Calculated properties

the sulfur-containing 70° asymmetric GB with boundary planes (10 -6 -4 1) and (8 -6 -2 -9) in hcp ruthenium (lowest-energy solute arrangement identified, 7.94 per nm²) was studied in RPBE (remark: not checked against measurements; the solute changed the boundary's structure; a lower structure may exist), where its segregation energy from its most stable site in bulk Ru (negative if bound) (mean per solute atom) equals -2.74 eV.